Simulation summary

At the r2SCAN meta-GGA level, a substitutional bismuth impurity at the germanium site (Bi_{Ge}) in monoclinic indium germanate (site fraction 1/6) shows an energy of substitution of 4.09 eV. According to optB88-vdW, BaO₈P₂Se [C2/m, monoclinic] (remark: doubtful) has a hole effective mass mh* harmonically averaged over directions of 2.666 m0. According to DFT (PBEsol), Al₅Ni₃PtTi [P1, triclinic] has an average DOS within approximately ±0.4 eV of the Fermi level of 0.489 states/eV per atom. According to DFT (PBEsol), a neutral vacancy on the oxygen sublattice (v_{O}) (site 5 of 8) in MgO₈V₄ [Pm, monoclinic] (pure-element reservoirs, 26-atom supercell) has an energy of formation of 5.45 eV. At the DFT (PBEsol) level, N substituting for O in Ba2MnWO6 [I4/mmm] (1 in 18) (remark: not the ground state) shows an a-axis length of 5.707 Å, a unit cell dimension c of 8.166 Å, an average nearest-neighbor distance at the 2-coordinate dopant site of 1.908 Å and a lattice volume change on a per-atom basis of -0.598 %. According to DFT (PBEsol), a (100) slab of Au₂GaSrZn [I4̄m2, tetragonal] (8.6 Å thick layer) has an E_surf of 0.94 J m-2. At the HISS level, a substitutional titanium impurity at the yttrium site (Ti_{Y}) in Mg₃Rh₂Y₃Zn [P31m, trigonal] (site fraction 1/9) shows an average DOS within approximately ±0.4 eV of the Fermi level of 0.558 states/eV per atom. At the HSE06+D3 level, ZrSnS4 [Pmc21] shows a computed energy gap of 1.13 eV. According to HSE06 hybrid DFT, a substitutional tantalum impurity at the tin site (Ta_{Sn}) (5-fold site) in S₂Se₂SnZr [Cm, monoclinic] (site fraction 1/4) has a computed highest occupied to lowest unoccupied eigenvalue gap of 0.000 eV. According to r2SCAN meta-GGA, MoNb₂TaW₂ [C2/m, monoclinic] has a heat of formation of -0.07 eV per atom. At the r2SCAN+D3(BJ)-ATM+SOC level, a two-dimensional (2D) nanosheet of SbSe₃Si [R3̄, rhombohedral] (1-layer slab) shows an ionization potential of 5.56 eV. According to DFT (PBEsol), a substitutional copper impurity at the iron site (Cu_{Fe}) in Fe₄NbTi [F4̄3m, cubic] (site fraction 1/16) has an average DOS within approximately ±0.4 eV of the Fermi level of 1.226 states/eV per atom, a spin polarization ratio near the Fermi energy of -6.42 %, a total spin moment ms of the cell of 13.99 μ_B and a max. atomic spin moment ms of 1.297 μ_B. At the DFT (PBEsol) level, Co₅CrGa₄ [P4/mmm, tetragonal] shows a frequency of the lowest Γ-point optical mode (negative values denote imaginary frequencies) of 83.24 cm^-1. At the r2SCAN meta-GGA level, a (010) slab of CHfN₄Zr₄ [Imm2, orthorhombic] (9.1 Å thick layer) shows an electron work function of 2.18 eV. At the r2SCAN meta-GGA level, a substitutional gold impurity at the copper site (Au_{Cu}) in CuGa₂Sc [Cmcm, orthorhombic] (site fraction 1/8) shows an energy of substitution of -0.38 eV. At the HISS+SOC level, a (100) slab of AgFRaS [P4/nmm, tetragonal] (8.6 Å thick layer) shows a computed minimum direct band gap of 2.810 eV. At the DFT (PBEsol) level, CuGaSTe [Cc, monoclinic] shows a median optical transition energy of 3.547 eV and a formation energy referenced to the I4̄2d phases of CuGaTe₂ and CuGaS₂ of 32.91 meV per atom. At the vdW-DF-C09 level, a substitutional lead impurity at the copper site (Pb_{Cu}) in T′-lanthanum cuprate [I4/mmm, tetragonal] (site fraction 1/5) shows an average DOS within approximately ±0.4 eV of the Fermi level of 0.115 states/eV per atom. At the HSE06 hybrid DFT level, a (100)-oriented film of AlCa₂F₈ (slab thickness of about 13 Å, indexed in the ordered cell, Ca atoms nearest the surface replaced with Sr) shows a computed energy gap of 0.00 eV. According to r2SCAN meta-GGA, AgInTe₃Zr [P2₁/m, monoclinic] has a frequency of the lowest Γ-point optical mode (negative values denote imaginary frequencies) of 28.22 cm^-1. At the DFT (PBEsol) level, a neutral Mo-on-Hf antisite in HfMoFe4 [F-43m] (24-atom cell, from the pure elements) shows an energy of formation of 0.47 eV. At the PET-OMat-S (machine-learned potential) level, a (101̄0) slab of LuRhSn [P6̄2m, hexagonal] (19.5 Å thick layer) shows an E_surf of 1.22 J m-2. At the DFT-LDA level, InNi₆Sn [P4/mmm, tetragonal] shows an average DOS within approximately ±0.4 eV of the Fermi level of 1.145 states/eV per atom, a spin polarization ratio near the Fermi energy of -2.02 % and a max. atomic spin moment ms of 0.023 μ_B. According to PBEsol+SOC, a (001) slab of Fe₄Si₂Zr [P4₂/mnm, tetragonal] (3.7 Å thick layer) has a computed energy gap of 0.00 eV.